Computed values

CsLiF₂ (space group C2/c) | r²SCAN | formation energy per atom -3.02 eV per atom
Be(N₃)Cl (space group Pmma) | r2SCAN+rVV10 | formation energy per atom -0.45 eV per atom
Cs₂AgGeCl₅ (space group Ima2) | r²SCAN | formation energy per atom -1.47 eV per atom
CaOsSi3 (space group I4mm) | r²SCAN | formation energy per atom -0.42 eV per atom
MgCuAl (space group Cmcm) | r²SCAN | formation energy per atom -0.21 eV per atom
Co2AlSi3 (space group P-4m2) | r²SCAN | formation energy per atom -0.37 eV per atom
PdBi2 (space group Pa-3) | r²SCAN | formation energy per atom -0.19 eV per atom
NaNiSb₂ (space group P-3m1) | PBEsol | formation energy per atom -0.29 eV per atom
Zr3SnO8 (space group P2) | r²SCAN | formation energy per atom -3.23 eV per atom
Be₃As₂ (space group P4₂/nmc) | r²SCAN | formation energy per atom -0.17 eV per atom
Na₄CuAuSb₂ (space group Pnnm) | r2SCAN+rVV10 | formation energy per atom -0.44 eV per atom
Ac2Hg3Ga5 (space group P-4m2) | r²SCAN | formation energy per atom -0.51 eV per atom